Calculated properties

At the r2SCAN+rVV10 level, the reaction Si-O + NH3 → Si-NH2 + H-O of one molecule with one Si-O bond in Y2Si2O7 (amorphous) (at one 1.61 Å bond picked for a low transition state, with the attacked Si bonded to 4 O, and the leaving O to 1 Si and 2 Y at angles of 88° and 141° to the bond) (remark: a learned potential made the glass; other bonds change too) shows a ZPE correction to the energy of the unreacted molecule next to the bond (relative to the free gas and bare glass) of 0.15 eV.

At the r2SCAN+rVV10 level, the reaction Si-H + HCl → Si-Cl + H2 of one molecule with one Si-H bond in a-Si:H (10% H, H12Si108 cell) (at one 1.5 Å bond picked for a low product, with the attacked Si bonded to 1 H and 3 Si, and the leaving H to 1 Si) (remark: a learned potential made the glass; some cells of the glass have a lower form) shows a ZPE correction to the energy of the unreacted molecule next to the bond (relative to the free gas and bare glass) of 0.05 eV, a ΔZPE‡ relative to the separated gas molecule and glass host of 0.00 eV and a change in zero-point energy on reaction, from the free gas and the empty glass to the reacted glass and the free by-product of -0.07 eV.

According to r2SCAN+rVV10, the reaction Si-C + HCl → Si-Cl + H-C of one molecule with one Si-C bond in hydrogenated amorphous silicon carbide (SiC:H) with 42% H (modelled as Si40C44H60) (at one 1.88 Å bond picked as typical, with the attacked Si bonded to 4 C, and the leaving C to 2 H and 2 Si at angles of 107°, 108° and 111° to the bond) (remark: the glass is a bond-switching model) has a ZPE correction to the energy of the unreacted molecule next to the bond (relative to the free gas and bare glass) of 0.05 eV, a ΔZPE‡ relative to the separated gas molecule and glass host of 0.13 eV and a ΔZPE of reaction (vs. free molecule + bare glass) of 0.19 eV.

At the r2SCAN+rVV10 level, the reaction In-O + NH3 → In-NH2 + H-O of one molecule with one In-O bond in In2O3 (amorphous) (at one 2.1 Å bond picked for a low transition state, with the attacked In bonded to 5 O, and the leaving O to 4 In at angles of 109°, 122° and 123° to the bond) (remark: a learned potential made the glass; other bonds change too; includes a lasting rearrangement of the glass) shows a ZPE correction to the energy of the unreacted molecule next to the bond (relative to the free gas and bare glass) of 0.13 eV and a ΔZPE of reaction (vs. free molecule + bare glass) of 0.11 eV.

According to r2SCAN+rVV10, the reaction Si-H + HCl → Si-Cl + H2 of one molecule with one Si-H bond in amorphous hydrogenated silicon carbonitride (a-SiCN:H) containing 21 at.% hydrogen (Si46N32C26H28 model) (at one 1.5 Å bond picked as typical, with the attacked Si bonded to H at 1.50, C at 1.78, C at 1.82 and C at 1.97 Å, and the leaving H to 1 Si) (remark: the glass is a bond-switching model; this glass's gap and easiest reactions may be those of defects) has a ZPE correction to the energy of the unreacted molecule next to the bond (relative to the free gas and bare glass) of 0.05 eV and a change in zero-point energy on reaction, from the free gas and the empty glass to the reacted glass and the free by-product of -0.10 eV.

At the r2SCAN+rVV10 level, the reaction Si-O + NH3 → Si-NH2 + H-O of one molecule with one Si-O bond in borosilicate glass with four B to 15 Si (modelled as Si30B8O72) (at one 1.61 Å bond picked as typical, with the attacked Si bonded to 4 O, and the leaving O to 2 Si at an angle of 148° to the bond) (remark: the glass is a bond-switching model) shows a ZPE correction to the energy of the unreacted molecule next to the bond (relative to the free gas and bare glass) of 0.03 eV, a ΔZPE‡ relative to the separated gas molecule and glass host of 0.05 eV and a ΔZPE of reaction (vs. free molecule + bare glass) of 0.09 eV.